Calculated properties

Compound; Case; Method; Remark; Static dielectric constant perpendicular to c at fixed strain; Clamped static relative permittivity along the c axis
Be-Ti co-doped wurtzite GaN with 16.7% Be and 16.7% Ti on the cation sites; zero stress, one Ga₃₂Be₈Ti₈N₄₈ special quasirandom structure (SQS); HSE06 hybrid DFT; not checked against measurements; 11.33; 13.56